First-principles data

* zinc-blende GaP (F-43m), Mo on Ga's site, charge -1, no free-carrier scattering, 1e20 defects/cm³: PBEsol (partly with r2SCAN force constants) + T-matrix and Boltzmann transport (remark: the same calculation in r2SCAN missed its lab check on dopants that give free carriers; the defect's scattering is probably a little low; from a small supercell, whose images affect the defect strongly) lattice thermal conductivity κ<sub>L</sub> at room temperature for a boundary mean free path of 20 nm 7.12 W/m-K, lattice thermal conductivity κ<sub>L</sub> at room temperature for a boundary mean free path of 100 nm 16.9 W/m-K, lattice thermal conductivity κ<sub>L</sub> at room temperature for a boundary mean free path of 1000 nm 38.6 W/m-K
* diamond-cubic germanium (Fd-3m), Cr<sub>Ge</sub>, net charge: -1, unpaired electrons: 3, free-carrier scattering omitted: PBEsol (partly with r2SCAN force constants) + T-matrix and Boltzmann transport (remark: the same calculation in r2SCAN missed its lab check on dopants that give free carriers; leaves out scattering by the defect's spin or reorientation; from a small supercell, whose images affect the defect strongly; the host's gap nearly or wholly closes in this functional) lattice thermal conductivity at room temperature for a defect concentration of 1 × 10¹⁷ cm⁻³ 49.3 W/m-K, phonon thermal conductivity at room temperature and a defect density of 1 × 10¹⁸ cm⁻³ 46.1 W/m-K, phonon contribution to the thermal conductivity at room temperature with 1 × 10¹⁹ defects per cm³ 36.1 W/m-K, lattice thermal conductivity κ<sub>L</sub> (300 K, 1e20 defects/cm³) 19.7 W/m-K, phononic thermal conductivity at room temperature with 1 × 10²¹ defects per cubic centimetre 7.40 W/m-K
* zinc-blende indium phosphide (F-43m), F<sub>P</sub>, q = +2, F relaxed off-site, no electron–phonon scattering: HSE06 (partly with r2SCAN force constants) + T-matrix and Boltzmann transport (remark: the same calculation in r2SCAN missed its lab check on dopants that give free carriers; the defect's scattering is probably a little low; rough, as a distortion around the defect is nearly unstable) lattice thermal conductivity at room temperature for a defect concentration of 1 × 10¹⁷ cm⁻³ 69.0 W/m-K, phonon thermal conductivity at room temperature and a defect density of 1 × 10¹⁸ cm⁻³ 57.1 W/m-K, phonon contribution to the thermal conductivity at room temperature with 1 × 10¹⁹ defects per cm³ 35.2 W/m-K, lattice thermal conductivity κ<sub>L</sub> (300 K, 1e20 defects/cm³) 15.5 W/m-K
* diamond (carbon), Ca<sub>C</sub>, defects of charge -2, ignoring scattering from mobile carriers: PBEsol (partly with r2SCAN force constants) + T-matrix and Boltzmann transport (remark: the same calculation in r2SCAN missed its lab check on dopants that give free carriers; from a small supercell, whose images affect the defect strongly) lattice thermal conductivity at room temperature for a defect concentration of 1 × 10¹⁷ cm⁻³ 2300 W/m-K, phonon thermal conductivity at room temperature and a defect density of 1 × 10¹⁸ cm⁻³ 2170 W/m-K, phonon contribution to the thermal conductivity at room temperature with 1 × 10¹⁹ defects per cm³ 1480 W/m-K, lattice thermal conductivity κ<sub>L</sub> (300 K, 1e20 defects/cm³) 462 W/m-K
* w-aluminum nitride, B<sub>N</sub>, defects of charge -2 at 1×10²⁰ cm⁻³, no scattering by free electrons or holes, mean over crystal directions: HSE06 (partly with r2SCAN force constants) + T-matrix and Boltzmann transport (remark: the same calculation in r2SCAN missed its lab check on dopants that give free carriers; the change in the bonds probably reaches beyond the atoms calculated) κ<sub>lat</sub> at room temperature with the defects modeled as pure mass disorder 338 W/m-K
* 4H-silicon carbide, Y<sub>C</sub>, 4H, C(k) site, q = +3, off-center Y (vacancy-interstitial-like), no phonon-carrier scattering, n<sub>def</sub> = 1×10²⁰ cm⁻³, orientational average: r2SCAN + T-matrix and Boltzmann transport (remark: this method missed its lab check on dopants that give free carriers) κ<sub>lat</sub> at room temperature with the defects modeled as pure mass disorder 179 W/m-K
* cubic BAs (F-43m), interstitial F, charge +1, no free-carrier scattering, 1e20 defects/cm³: r2SCAN + T-matrix and Boltzmann transport (remark: this method missed its lab check on dopants that give free carriers; rough, as an atom is too loosely held to be harmonic; its structure depends on the supercell's size) lattice thermal conductivity κ<sub>L</sub> at room temperature for a boundary mean free path of 20 nm 19.3 W/m-K, lattice thermal conductivity κ<sub>L</sub> at room temperature for a boundary mean free path of 100 nm 53.3 W/m-K, lattice thermal conductivity κ<sub>L</sub> at room temperature for a boundary mean free path of 1000 nm 110 W/m-K
* zinc-blende AlAs (F-43m), H on As's site, charge +2, H relaxed off the site, no free-carrier scattering, 1e20 defects/cm³: PBEsol (partly with r2SCAN force constants) + T-matrix and Boltzmann transport (remark: the same calculation in r2SCAN missed its lab check on dopants that give free carriers; the defect's scattering is probably a little low) κ<sub>lat</sub> at room temperature with the defect modeled as a pure force-constant perturbation 18.9 W/m-K
* silicon-I, Cl<sub>i</sub>, defects of charge +1 at 1 × 10²⁰ cm⁻³, no scattering by free electrons or holes: HSE06 (partly with r2SCAN force constants) + T-matrix and Boltzmann transport (remark: the same calculation in r2SCAN missed its lab check on dopants that give free carriers; from a small supercell, whose images affect the defect strongly; rough, as an atom is too loosely held to be harmonic) lattice thermal conductivity at room temperature with defect scattering from force-constant changes only (defect mass neglected) 117 W/m-K
* wurtzite gallium nitride (P6<sub>3</sub>mc), Ag<sub>Ga</sub>, defects of charge -2 at 1×10²⁰ cm⁻³, no scattering by free electrons or holes, mean over crystal directions: PBEsol (partly with r2SCAN force constants) + T-matrix and Boltzmann transport (remark: the same calculation in r2SCAN missed its lab check on dopants that give free carriers; the defect's scattering is probably a little low) κ<sub>lat</sub> at room temperature with the defect modeled as a pure force-constant perturbation 98.9 W/m-K
* α-alumina (R-3c), Fe<sub>Al</sub>, q = +2, 3 unpaired e⁻, directional avg., excl. free-carrier scattering: HSE06 (partly with r2SCAN force constants) + T-matrix and Boltzmann transport (remark: the same calculation in r2SCAN missed its lab check on dopants that give free carriers; the defect's scattering is probably a little low; leaves out scattering by the defect's spin or reorientation) lattice thermal conductivity at room temperature for a defect concentration of 1 × 10¹⁷ cm⁻³ 37.3 W/m-K, phonon thermal conductivity at room temperature and a defect density of 1 × 10¹⁸ cm⁻³ 37.3 W/m-K, phonon contribution to the thermal conductivity at room temperature with 1 × 10¹⁹ defects per cm³ 36.6 W/m-K, lattice thermal conductivity κ<sub>L</sub> (300 K, 1e20 defects/cm³) 31.9 W/m-K, phononic thermal conductivity at room temperature with 1 × 10²¹ defects per cubic centimetre 19.5 W/m-K
* wurtzite indium nitride, P<sub>In</sub>, q = +2, w/o free-carrier scattering, directional avg.: HSE06 (partly with r2SCAN force constants) + T-matrix and Boltzmann transport (remark: the same calculation in r2SCAN missed its lab check on dopants that give free carriers; the defect's scattering is probably a little low) lattice thermal conductivity at room temperature for a defect concentration of 1 × 10¹⁷ cm⁻³ 132 W/m-K, phonon thermal conductivity at room temperature and a defect density of 1 × 10¹⁸ cm⁻³ 128 W/m-K, phonon contribution to the thermal conductivity at room temperature with 1 × 10¹⁹ defects per cm³ 106 W/m-K, lattice thermal conductivity κ<sub>L</sub> (300 K, 1e20 defects/cm³) 60.2 W/m-K, phononic thermal conductivity at room temperature with 1 × 10²¹ defects per cubic centimetre 24.4 W/m-K
* MgO (Fm-3m), Cl on O's site, charge +1, no free-carrier scattering, 1e20 defects/cm³: HSE06 (partly with r2SCAN force constants) + T-matrix and Boltzmann transport (remark: the same calculation in r2SCAN missed its lab check on dopants that give free carriers; the defect's scattering is probably a little low) lattice thermal conductivity κ<sub>L</sub> at room temperature for a boundary mean free path of 20 nm 16.4 W/m-K, lattice thermal conductivity κ<sub>L</sub> at room temperature for a boundary mean free path of 100 nm 26.0 W/m-K, lattice thermal conductivity κ<sub>L</sub> at room temperature for a boundary mean free path of 1000 nm 35.6 W/m-K
* bixbyite indium oxide, N<sub>O</sub>, charge state +3, 2 unpaired electrons, off-center N, free-carrier scattering neglected: HSE06 (partly with r2SCAN force constants) + T-matrix and Boltzmann transport (remark: the same calculation in r2SCAN missed its lab check on dopants that give free carriers; the defect's scattering is probably a little low; leaves out scattering by the defect's spin or reorientation; rough, as an atom is too loosely held to be harmonic) lattice thermal conductivity at room temperature for a defect concentration of 1 × 10¹⁷ cm⁻³ 12.7 W/m-K, phonon thermal conductivity at room temperature and a defect density of 1 × 10¹⁸ cm⁻³ 12.6 W/m-K, phonon contribution to the thermal conductivity at room temperature with 1 × 10¹⁹ defects per cm³ 11.8 W/m-K, lattice thermal conductivity κ<sub>L</sub> (300 K, 1e20 defects/cm³) 8.27 W/m-K
* alpha-beryllium oxide, H<sub>i</sub>, defects of charge -1 at 1×10²⁰ cm⁻³, no scattering by free electrons or holes, mean over crystal directions: r2SCAN + T-matrix and Boltzmann transport (remark: this method missed its lab check on dopants that give free carriers; the defect's scattering is probably a little low) lattice thermal conductivity κ<sub>L</sub> at room temperature for a boundary mean free path of 20 nm 43.0 W/m-K, lattice thermal conductivity κ<sub>L</sub> at room temperature for a boundary mean free path of 100 nm 91.8 W/m-K, lattice thermal conductivity κ<sub>L</sub> at room temperature for a boundary mean free path of 1000 nm 150 W/m-K
* β-silicon nitride, Ga<sub>Si</sub>, q = -1, w/o free-carrier scattering, directional avg.: HSE06 (partly with r2SCAN force constants) + T-matrix and Boltzmann transport (remark: the same calculation in r2SCAN missed its lab check on dopants that give free carriers; the defect's scattering is probably a little low; this method makes the pure crystal's conductivity far too high) lattice thermal conductivity at room temperature for a defect concentration of 1 × 10¹⁷ cm⁻³ 204 W/m-K, phonon thermal conductivity at room temperature and a defect density of 1 × 10¹⁸ cm⁻³ 199 W/m-K, phonon contribution to the thermal conductivity at room temperature with 1 × 10¹⁹ defects per cm³ 170 W/m-K, lattice thermal conductivity κ<sub>L</sub> (300 K, 1e20 defects/cm³) 93.7 W/m-K, phononic thermal conductivity at room temperature with 1 × 10²¹ defects per cubic centimetre 38.4 W/m-K
* zinc-blende GaSb (F-43m): PBEsol (partly with r2SCAN force constants) + Boltzmann transport (3- and 4-phonon and isotope scattering) (remark: the host's gap nearly or wholly closes in this functional; only informally compared with measurements) lattice thermal conductivity κ<sub>L</sub> at room temperature for a boundary mean free path of 20 nm 4.12 W/m-K, lattice thermal conductivity κ<sub>L</sub> at room temperature for a boundary mean free path of 100 nm 9.43 W/m-K, lattice thermal conductivity κ<sub>L</sub> at room temperature for a boundary mean free path of 1000 nm 19.6 W/m-K
* zinc-blende Ge<sub>0.5</sub>Si<sub>0.5</sub>, Br<sub>Ge</sub>, ordered approximant, net defect charge +1 e, 1×10²⁶ defects/m³, e-ph scattering omitted: r2SCAN + T-matrix and Boltzmann transport (remark: this method missed its lab check on dopants that give free carriers; rough, as its electronic state depends on the k-points; the real, disordered material conducts heat much less well; rough, as an atom is too loosely held to be harmonic) κ<sub>lat</sub> at room temperature with the defects modeled as pure mass disorder 125 W/m-K, κ<sub>lat</sub> at room temperature with the defect modeled as a pure force-constant perturbation 34.1 W/m-K
* cassiterite (tin dioxide), Y<sub>Sn</sub>, defects of charge -1 at 1×10²⁰ cm⁻³, no scattering by free electrons or holes, mean over crystal directions: HSE06 (partly with r2SCAN force constants) + T-matrix and Boltzmann transport (remark: the same calculation in r2SCAN missed its lab check on dopants that give free carriers; the defect's scattering is probably a little low) κ<sub>lat</sub> at room temperature with the defect modeled as a pure force-constant perturbation 39.8 W/m-K
* beta-gallium oxide (C2/m), Fe<sub>Ga</sub>, octahedral Ga position, charge q = 0, spin moment 5 μ<sub>B</sub>, defect density 1e20 cm⁻³, isotropic average: PBEsol (partly with r2SCAN force constants) + T-matrix and Boltzmann transport (remark: the same calculation in r2SCAN missed its lab check; leaves out scattering by the defect's spin or reorientation; the change in the bonds probably reaches beyond the atoms calculated) κ<sub>lat</sub> at room temperature with the defects modeled as pure mass disorder 16.9 W/m-K, κ<sub>lat</sub> at room temperature with the defect modeled as a pure force-constant perturbation 16.7 W/m-K
* m-hafnium oxide, H<sub>i</sub>, defects of charge -1 at 1×10²⁰ cm⁻³, no scattering by free electrons or holes, mean over crystal directions: r2SCAN + T-matrix and Boltzmann transport (remark: this method missed its lab check on dopants that give free carriers; the defect's scattering is probably a little low; the host's anharmonic force constants fit less well than usual) lattice thermal conductivity κ<sub>L</sub> at room temperature for a boundary mean free path of 20 nm 4.92 W/m-K, lattice thermal conductivity κ<sub>L</sub> at room temperature for a boundary mean free path of 100 nm 7.44 W/m-K, lattice thermal conductivity κ<sub>L</sub> at room temperature for a boundary mean free path of 1000 nm 10.2 W/m-K
* ZnInGaO<sub>4</sub> (indium gallium zinc oxide) (R3m), W<sub>In</sub>, ordered approximant, net defect charge +3 e, 1×10²⁶ defects/m³, e-ph scattering omitted: r2SCAN + T-matrix and Boltzmann transport (remark: this method missed its lab check on dopants that give free carriers; the defect's scattering is probably a little low; the change in the bonds probably reaches beyond the atoms calculated; the real, disordered material conducts heat much less well) phonon thermal conductivity normal to the c-axis at room temperature 17.4 W/m-K, lattice thermal conductivity along the c axis at room temperature 14.1 W/m-K